Simulation summary

CuGe₂P₃ (No. 9) by DFT-r2SCAN -> Cu-projected ⟨ωph⟩ 160 cm-1, Ge-projected ⟨ωph⟩ 192 cm-1, P-projected ⟨ωph⟩ 314 cm-1
ordered ZrSe₁.₅S₁.₅ (No. 6), T = 300 K by r2SCAN+rVV10 -> phonon thermal conductivity in the a direction inside one 100 nm grain 4.2 W/(m K), κL along b in a single 100 nm grain 9.1 W/(m K), phonon thermal conductivity in the c direction inside one 100 nm grain 0.56 W/(m K)